Computed values

ωB97M-V/SMD//B3LYP-D4 with no outer waters predicts that the [Hf(C4H4O5)(H2O)5]2+ cation in aqueous media (dodecahedral, singlet, ligand bound by 1 alcohol O and 2 carboxyl O, protonated at carboxyl O; ligand, in any protonation state: L-malate) has an intrinsic atomic orbital (IAO) charge of the Hf atom of 1.77 e, an intrinsic atomic orbital charge on the L-malate ligand of -0.90 e, a mean net charge per inner-sphere water molecule in the intrinsic atomic orbital basis of 0.23 e and an intrinsic atomic orbital (IAO) charge of the most positive hydrogen of 0.451 e. ωB97M-V/SMD//B3LYP-D4 with no outer waters gives aqueous [Hf(C6H4O2)2(OH)(H2O)2]⁻ (pentagonal bipyramidal, singlet, ligand bound by 4 phenolic O; ligand, in any protonation state: catecholate) an intrinsic atomic orbital (IAO) charge of the Hf atom of 1.68 e, a mean intrinsic atomic orbital charge per catecholate ligand of -1.26 e, a mean net charge per inner-sphere water molecule in the intrinsic atomic orbital basis of 0.17 e, a q_IAO(OH ligand) of -0.50 e and an intrinsic atomic orbital (IAO) charge of the most positive hydrogen of 0.438 e.